Computed values

zircon-type O4VY / BLYP / maximum Gamma-point phonon wavenumber with the LO-TO correction: 908 cm^-1